First-principles data

[DFT (PBEsol)] α-cristobalite SiO₂(101) surface with 4.9 single silanol groups per nm², band of the umbrella of CH3 bonded to N (one mode per cell) at the reacting site before the step O-Hf(NEtMe)(OH)2* + H2O → O-Hf(OH)3* + HNEtMe (earlier: Hf(NEtMe)4 binds at O-H and loses NEtMe as HNEtMe, then H2O replaces the grafted group's NEtMe with OH, releasing HNEtMe (twice)), simulation cell of 1.6 nm² (remark: not checked against measurements; rough, from few k-points): IR intensity per cell summed over both in-plane directions = 1.3 km/mol